Crystal & Case & Method & Remark & Result \\
\hline
bare In$_{0.5}$Ga$_{0.5}$As(110) slab & etch step *AsH2 + *AsH → *As + AsH3(g) (AsH3 forming from AsH2 and a neighbouring AsH; once the site has reacted with 3 HCl), A$_{cell}$ = 1.46 nm² & HSE06-D3(BJ)//r²SCAN+rVV10 & its k-points omit Γ, so the gap may be too wide; the alloy is an ordered stand-in; the saddle covers only a later part of the step & calculated E$_{gap}$ (thin slab, incl. surface states, TS) 1.99 eV \\
bare Cu2O(111) & reaction WF6 → WF5* + F* (dissociative adsorption), 1.24 nm² cell & HSE06-D3(BJ)//r²SCAN+rVV10 & - & calculated initial band gap E$_{g}$ of the thin slab with its surface states 2.05 eV; top of the slab's occupied states referenced to vacuum before the step -5.84 eV; E$_{LUMO}$ − E$_{vac}$ of the slab before reaction -3.79 eV \\
(101)-oriented alpha-cristobalite SiO$_{2}$ with a silanol number of 4.9 OH/nm2 (all single silanols) & reaction O-H* + In(acac)3 → O-In(acac)2* + Hacac (first ligand exchange), A$_{cell}$ = 1.63 nm² & HSE06-D3(BJ)//r²SCAN+rVV10 & - & calculated initial band gap E$_{g}$ of the thin slab with its surface states 7.75 eV; top of the slab's occupied states referenced to vacuum before the step -9.20 eV; E$_{LUMO}$ − E$_{vac}$ of the slab before reaction -1.44 eV; calculated energy gap of the thin slab including surface states at the reaction's saddle point 4.07 eV; calculated thin-slab band gap including surface states after the reaction and removal of any gaseous product 4.26 eV; post-reaction HOMO level of the slab relative to E$_{vac}$ (any gaseous by-product removed) -6.44 eV \\
monoclinic HfO$_{2}$($\bar{1}$11) bearing 2.3 terminal OH, 2.3 bridging OH and 2.3 H$_{2}$O per nm² (hydroxylated) & reaction O-H* + WF6 → O-WF5* + HF (first ligand exchange), A$_{cell}$ = 1.31 nm² & HSE06-D3(BJ)//r²SCAN+rVV10 & - & calculated initial band gap E$_{g}$ of the thin slab with its surface states 5.85 eV; top of the slab's occupied states referenced to vacuum before the step -7.28 eV; E$_{LUMO}$ − E$_{vac}$ of the slab before reaction -1.43 eV; calculated energy gap of the thin slab including surface states at the reaction's saddle point 3.78 eV \\
pristine Si(001)(2×1) & reaction Si3H8(g) → SiH(SiH3)2* + H* (dissociative adsorption) at facing atoms of two dimer rows (bare Si and bare Si), A$_{cell}$ = 2.36 nm² & HSE06-D3(BJ)//r²SCAN+rVV10 & its k-points omit Γ, so the gap may be too wide & calculated initial band gap E$_{g}$ of the thin slab with its surface states 0.94 eV; top of the slab's occupied states referenced to vacuum before the step -5.50 eV; E$_{LUMO}$ − E$_{vac}$ of the slab before reaction -4.56 eV \\
β-Si3N4(0001) with 6.0 NH2 and 6.0 NH per nm² & reaction N-Zr(C5H5)(NMe2)2* + N2H4 → N-Zr(C5H5)(NMe2)(NHNH2)* + HNMe2 (co-reactant's ligand exchange; following N-H* + ZrCp(NMe2)3 → N-Zr(C5H5)(NMe2)2* + HNMe2; the grafted Zr is bonded to one NH of the surface), 1.50 nm² cell & HSE06-D3(BJ)//r²SCAN+rVV10 & - & calculated initial band gap E$_{g}$ of the thin slab with its surface states 4.11 eV; top of the slab's occupied states referenced to vacuum before the step -4.94 eV; E$_{LUMO}$ − E$_{vac}$ of the slab before reaction -0.82 eV; calculated energy gap of the thin slab including surface states at the reaction's saddle point 3.87 eV; calculated thin-slab band gap including surface states after the reaction and removal of any gaseous product 4.11 eV; post-reaction HOMO level of the slab relative to E$_{vac}$ (any gaseous by-product removed) -4.85 eV \\
bare (110) surface of rutile GeO$_{2}$ & etch step *GeF + HF(g) → *GeF-F + H (on 1 O) (HF splitting its H-F bond; once the site has reacted with 1 HF), A$_{cell}$ = 1.07 nm² & HSE06-D3(BJ)//r²SCAN+rVV10 & other bonds change too; sensitive to the slab's thickness & calculated E$_{gap}$ (thin slab, incl. surface states, TS) 3.47 eV \\
bare wurtzite ZnO(10-10) & reaction H2 → H* + H* (dissociative adsorption), A$_{cell}$ = 1.34 nm² & HSE06-D3(BJ)//r²SCAN+rVV10 & - & calculated initial band gap E$_{g}$ of the thin slab with its surface states 2.51 eV; top of the slab's occupied states referenced to vacuum before the step -6.72 eV; E$_{LUMO}$ − E$_{vac}$ of the slab before reaction -4.21 eV; calculated energy gap of the thin slab including surface states at the reaction's saddle point 2.55 eV \\
otherwise saturated H/Si(110) surface & reaction I* + H* → HI(g) (recombinative desorption) at two bonded surface atoms (Si-I and Ge-H), A$_{cell}$ = 1.25 nm² & HSE06-D3(BJ)//r²SCAN+rVV10 & its k-points omit Γ, so the gap may be too wide & calculated initial band gap E$_{g}$ of the thin slab with its surface states 2.50 eV; top of the slab's occupied states referenced to vacuum before the step -5.71 eV; E$_{LUMO}$ − E$_{vac}$ of the slab before reaction -3.21 eV; calculated thin-slab band gap including surface states after the reaction and removal of any gaseous product 1.54 eV; post-reaction HOMO level of the slab relative to E$_{vac}$ (any gaseous by-product removed) -5.44 eV; vacuum-referenced LUMO level of the slab after the step and desorption of any gaseous product -3.90 eV \\
hydroxylated α-Al2O3(0001), with 15.3 bridging OH per nm² & reaction O-H* + O-Sn(OH)3* → (O)2Sn(OH)2* + H2O (condensation; following O-H* + SnCl4 → O-SnCl3* + HCl and then O-SnCl3* + H2O → O-SnCl2(OH)* + HCl and then O-SnCl2(OH)* + H2O → O-SnCl(OH)2* + HCl and then O-SnCl(OH)2* + H2O → O-Sn(OH)3* + HCl; the grafted Sn is bonded to one O and two OH of the surface), 1.37 nm² cell & HSE06-D3(BJ)//r²SCAN+rVV10 & - & calculated initial band gap E$_{g}$ of the thin slab with its surface states 5.62 eV; top of the slab's occupied states referenced to vacuum before the step -6.71 eV; E$_{LUMO}$ − E$_{vac}$ of the slab before reaction -1.09 eV; calculated energy gap of the thin slab including surface states at the reaction's saddle point 5.57 eV; calculated thin-slab band gap including surface states after the reaction and removal of any gaseous product 5.32 eV; post-reaction HOMO level of the slab relative to E$_{vac}$ (any gaseous by-product removed) -6.84 eV \\
otherwise clean AlN(10-10) & reaction Zn(C2H5)2(g) + NH2* → NH(ZnC2H5)* + C2H6(g) (exchange with a surface group; the two bonds swap partners) at a surface Al atom, a neighbouring N bears H, 1.23 nm² cell & HSE06-D3(BJ)//r²SCAN+rVV10 & its k-points omit Γ, so the gap may be too wide; the saddle covers only a later part of the step & calculated energy gap of the thin slab including surface states at the reaction's saddle point 3.92 eV \\
(2×1)-reconstructed Ge(100) surface with each dimer atom capped by a single F & etch step (*Ge)2(*GeF)GeF + NH3(g) → (*Ge)2(*GeF)Ge(NH2) + HF(g) (NH3 replacing F), A$_{cell}$ = 1.28 nm² & HSE06-D3(BJ)//r²SCAN+rVV10 & its k-points omit Γ, so the gap may be too wide & calculated energy gap E$_{g}$ of the thin slab with its surface states prior to the reaction 1.75 eV; highest occupied orbital energy of the initial slab on the absolute vacuum scale -7.59 eV; vacuum-aligned LUMO level of the starting slab -5.84 eV; calculated thin-slab band gap including surface states after the reaction step and removal of any gaseous product 1.73 eV; E$_{HOMO}$ of the reacted slab (E$_{vac}$ = 0, any gas product removed) -7.03 eV; vacuum-referenced energy of the slab's lowest unoccupied state after reaction and desorption of any volatile product -5.30 eV \\